r2SCAN predicts that Ca2MgIn6 in P-3m1 has a shear modulus of 14.4 GPa, a Young's modulus of 38.9 GPa, a Poisson ratio of 0.35, a density of 5.54 g/cm³, a hydrostatic bulk modulus of 43.7 GPa and a universal anisotropy index of 0.24. r2SCAN+U predicts that lithium nickel oxide (LiNiO$_2$) in C2/m, No. 12 has a shear modulus of 82.9 GPa, a Young's modulus of 207 GPa, a Poisson ratio of 0.25, a density of 4.84 g/cm³, a hydrostatic bulk modulus of 132 GPa and a universal anisotropy index of 0.61. Measurements on LiNiO2 (R-3m) find a density of 4.78 g/cm³. r2SCAN gives the Y-Ni-Zn compound YNiZn$_2$ in Cmcm, No. 63 a shear modulus of 31.4 GPa, a Young's modulus of 84.5 GPa, a Poisson ratio of 0.35, a density of 6.90 g/cm³, a hydrostatic bulk modulus of 88.6 GPa and a universal anisotropy index of 2.8. r2SCAN predicts that the Zn-Ga-Al compound ZnGaAl$_4$ in P2$_1$/m, No. 11 has a shear modulus of 28.5 GPa, a Young's modulus of 77.0 GPa, a Poisson ratio of 0.35, a density of 4.23 g/cm³, a hydrostatic bulk modulus of 85.0 GPa and a universal anisotropy index of 0.09. r2SCAN predicts that the Mg-Pt-Al compound MgPt$_2$Al in P4/mmm, No. 123 has a shear modulus of 74.2 GPa, a Young's modulus of 193 GPa, a Poisson ratio of 0.30, a density of 12.2 g/cm³, a hydrostatic bulk modulus of 160 GPa and a universal anisotropy index of 0.19. r2SCAN+rVV10 gives BaAgBiS3 in P21/m a shear modulus of 24.6 GPa, a Young's modulus of 63.1 GPa, a Poisson ratio of 0.28, a density of 5.89 g/cm³, a hydrostatic bulk modulus of 46.4 GPa and a universal anisotropy index of 1.0. r2SCAN+U predicts that sodium iron chloride (Na$_2$Fe$_3$Cl$_8$) in R$\bar{3}$, No. 148 has a shear modulus of 11.5 GPa, a Young's modulus of 30.4 GPa, a Poisson ratio of 0.32, a density of 2.74 g/cm³, a hydrostatic bulk modulus of 28.2 GPa and a universal anisotropy index of 1.1. r2SCAN gives La2Au3Sb in Fmmm a shear modulus of 31.1 GPa, a Young's modulus of 82.7 GPa, a Poisson ratio of 0.33, a density of 10.8 g/cm³, a hydrostatic bulk modulus of 75.4 GPa and a universal anisotropy index of 0.39.